First-principles data

- adsorbate-free Mo (110) facet, surface Mo atom (bonded to 10 Mo, and to C of the adsorbate; level with the adsorbate-free surface's top heavy atom; one of 3 alike) beside the adsorbed product of the step SiMe3* → SiMe2* + Me* (earlier: SiMe3(NMe2) dissociates at its bond to NMe2), adsorbate coverage of 0.89 per nm²: r2SCAN+rVV10 (remark: the product may have lower forms) shortest bond length Mo-Mo 2.65 Å, longest bond length Mo-Mo 3.15 Å, bond length Mo-C (to the adsorbate) 2.45 Å